Formula, Symmetry, Theory, Result
GaAl2N3, Cc, DFT-r2SCAN, electron Fröhlich parameter αe 0.611; electron polaron binding energy 64 meV; effective mass of the electron polaron 0.31 m₀; hole Fröhlich coupling constant 1.54; E_bind of the hole polaron 162 meV; polaron effective mass mp* (holes) 2.0 m₀
RbErS2, #166, r2SCAN+rVV10 and r2SCAN, electron Fröhlich parameter αe 1.92; electron polaron binding energy 68 meV; effective mass of the electron polaron 0.78 m₀; hole Fröhlich coupling constant 2.30; E_bind of the hole polaron 82 meV; polaron effective mass mp* (holes) 1.3 m₀
alpha-BaCaAlF7, -, DFT-r2SCAN, electron Fröhlich parameter αe 4.60; electron polaron binding energy 213 meV; effective mass of the electron polaron 1.7 m₀; hole Fröhlich coupling constant 32.4; mean LO phonon frequency ωLO 43 meV
Ag2ZnSiTe4, #82, r2SCAN+rVV10 and r2SCAN, electron Fröhlich parameter αe 0.157; electron polaron binding energy 3.6 meV; effective mass of the electron polaron 0.12 m₀; hole Fröhlich coupling constant 0.264; E_bind of the hole polaron 6.0 meV; mean LO phonon frequency ωLO 23 meV